DFT results

Crystal	Symmetry	Functional	Result
Fe<sub>2</sub>Co<sub>5</sub>Si	P4/mmm	r2SCAN meta-GGA	V/N 11 Å³ per atom
CsCl-type IrGa	Pm-3m	r2SCAN meta-GGA	crystal density 15.69 g cm⁻³; decomposition energy ΔE<sub>d</sub> (compound minus competing phases) 11 meV per atom; E<sub>coh</sub> 5.41 eV per atom; density of states at the Fermi level 0.26 per eV per atom